Calculated properties

HSE06 on r2SCAN geometries run on In-Ga-Zn oxide (amorphous, 1:3:2 metal atomic ratio), O atom (bonded to 3 Ga and 1 Zn; 3.87 Å from the defect) at interstitial H (charge +1; as a hydroxyl; nearest metals Zn at 2.2 Å, Zn at 2.4 Å, In at 2.6 Å, Zn at 2.6 Å and Ga at 2.9 Å) (remark: such values missed their lab check; a learned potential made the glass) finished: quadrupole coupling C_Q of ¹⁷O = -2.36 MHz
r2SCAN meta-GGA run on amorphous gallium-zinc oxide (2:1 Ga:Zn), O atom (bonded to 3 Ga; 2.35 Å from the defect) at interstitial H (charge -1; as a hydroxyl; nearest metals Ga at 2.5 Å, Ga at 2.5 Å, Ga at 2.6 Å, Ga at 3.0 Å and Ga at 3.1 Å) (remark: such values missed their lab check; a learned potential made the glass; metals trap two of the electrons; includes a lasting rearrangement of the glass) finished: quadrupole coupling C_Q of ¹⁷O = 6.00 MHz, field-gradient asymmetry η = 0.20